formula & symmetry & method & CIE 1976 lightness & a* & CIE b* & C*$_{ab}$ \\
\hline
YbAgSn & P-6m2 & DFT (r2SCAN) & 80 & -4 & 0.00 & 4 \\
Co$_{6}$AlSi & P4/mmm, No. 123 & DFT (r2SCAN) & 84 & -3 & 14 & 15 \\
Sr$_{2}$PdGe$_{2}$ & C2/m, No. 12 & DFT (r2SCAN) & 71 & -3 & 2 & 4 \\
NbRuPd$_{2}$ & P4/mmm, No. 123 & DFT (r2SCAN) & 85 & 1 & 1 & 1 \\
Ag$_{8}$In$_{4}$Ga & Pmm2, No. 25 & DFT (r2SCAN) & 92 & 0.00 & 3 & 3 \\
TaNiSi & P2$_{1}$/m, No. 11 & DFT (r2SCAN) & 76 & 1 & 1 & 1 \\
Sr2Pt4Zn3Sb & P-4m2 & DFT (r2SCAN) & 82 & 0.00 & 7 & 7 \\
Ca$_{2}$Rh$_{3}$Si & R$\bar{3}$m, No. 166 & DFT (r2SCAN) & 82 & -2 & 3 & 4 \\